DFT results

compound	symmetry	theory	result
Pd2Sn	P63/mmc	r2SCAN	electrons per atom (filled shells, Pd 4d) 9.4; band centre from the Fermi level (filled shells, Pd 4d) -3.17 eV; electrons per atom (filled shells, Sn 5s) 1.3; band centre from the Fermi level (filled shells, Sn 5s) -8.24 eV; electrons per atom (filled shells, Sn 5p) 2.6; band centre from the Fermi level (filled shells, Sn 5p) -3.94 eV
SrIrAl2	R-3m	r2SCAN	unscreened plasma energy of free electrons 4.64 eV; least unscreened plasma energy over polarisations 1.08 eV; lowest plasmon 3.81 eV; interband onset 0.59 eV; width of clear window above plasmon 0.00 eV; plasmonic quality −ε1/ε2 at 633 nm 0.47
Na4CdTl3	P-4m2	r2SCAN	states at Fermi level with spin-orbit coupling 0.26 per eV per atom
Rb2CuMnS4	Fddd	r2SCAN+rVV10	electron mass (along b) 0.51 m_e; electron mass (along a) 2.4 m_e; electron mass (along c) 2.9 m_e